DFT results

Crystal & Space group & Case & Theory & Remark & Result & lab value \\
\hline
rhombohedral InTi$_{2}$N & R3m & -4.5% equibiaxial strain in (11$\bar{2}$0) & rSCAN & - & theoretical band gap 0.0 eV & unstrained InTi2N (Cr2AlC type, P63/mmc): band gap = 0 eV (a metal, no gap) \\
orthorhombic NiNbGe & Pnma & (001)-plane biaxial strain: +2%, cell clamped out of plane & PBEsol & - & density of states within about 0.4 eV of the Fermi level 0.633 states/eV per atom; energy relative to the unstrained cell 15.35 meV/atom; mean in-plane stress, positive in tension 8.618 GPa & - \\
InGa3Se4Te2 & Cm & - & PET-OMAD-S+D3(BJ) (machine-learned potential) & - & lowest optical phonon at the zone centre (negative if imaginary) 35.02 cm⁻¹ & - \\
tetragonal VTaP$_{2}$O$_{10}$ & P4mm & at p = 4 GPa & HSE06 & - & volume 11 Å³ per atom & - \\
rhombohedral AlB$_{6}$N$_{7}$ & R3 & - & GFN1-xTB (tight binding) & - & elastic constant C13 51.32 GPa; elastic constant C33 41.42 GPa; elastic constant C44 8.25 GPa; Poisson's ratio (Hill average) 0.275 & - \\
tetragonal ZnRb$_{2}$GeSe$_{4}$ & P4/nbm & - & LDA & doubtful: it includes the strain energy of another functional's geometry & formation energy -0.8 eV per atom & - \\
orthorhombic H$_{4}$Hg$_{2}$N$_{2}$BrCl & Pmm2 & -2.4% equibiaxial strain in (001) & HSE06 & - & theoretical smallest direct gap 3.742 eV; hole mass (harmonic mean over directions) 0.804 m_e; energy relative to the unstrained cell 3.140 meV/atom; mean in-plane stress, positive in tension -1.189 GPa & - \\
Sr4BaO5 & I4/m & - & r2SCAN & - & shear modulus (Hill average) 53.52 GPa; Young's modulus (Hill average) 133.7 GPa; elastic constant C11 165.5 GPa; elastic constant C12 52.78 GPa; elastic constant C13 48.26 GPa & - \\
Rh₆CoCuGa₈ & I4/mmm & - & PBEsol & - & density of states within about 0.4 eV of the Fermi level 0.438 states/eV per atom; spin polarisation near the Fermi level -0.78 %; largest spin moment on one atom 0.377 μB & - \\
monoclinic Li$_{3}$Pt$_{3}$Ca$_{5}$Sr & Cm & at p = 1 GPa & HSE06 & - & theoretical band gap 0.0 eV & - \\
InGaTe2 & P3m1 & - & r2SCAN+D3(BJ) & - & volume 33 Å³ per atom & - \\
trigonal ZrZnF$_{6}$ & P$\bar{3}$1c & - & HSE06 & - & theoretical smallest direct gap 8.353 eV & - \\
hexagonal ZnYIn & P$\bar{6}$2m & - & PBEsol & - & formation energy -0.5 eV per atom & - \\
Ca2MgCu4Ga3 & P-4m2 & - & PBEsol & - & lowest optical phonon at the zone centre (negative if imaginary) 39.59 cm⁻¹ & - \\
tetragonal Y$_{2}$ZnGeN$_{4}$ & I$\bar{4}$2m & - & PBEsol & - & density 5.311 g/cm³; mean distance to the nearest neighbour 2.009 Å; lattice constant a 4.945 Å; lattice constant c 9.507 Å; mean distance from the Y site to its 4 nearest neighbours 2.214 Å & - \\
Ga2Al5P7 & R3m & +1% uniaxial strain along [11-20] & HSE06 & - & theoretical smallest direct gap 2.919 eV; energy relative to the unstrained cell 0.809 meV/atom; uniaxial stress, positive in tension 1.411 GPa & - \\